Compound & System & Method & Remark & Defect level (+2/+1) measured from the valence band edge of monoclinic HfO$_2$ [eV] & Defect level (+1/0) measured from the valence band edge of monoclinic HfO$_2$ [eV] \\
\hline
O vacancy near the monoclinic-HfO$_2$(001)/amorphous-SiO$_2$ interface & 0.6 Å into the amorphous SiO2 from interface 1 & r2SCAN & one site in one model; a metastable level in HSE06; the same calculation in HSE06 missed its lab check & 4.06 & 2.63 \\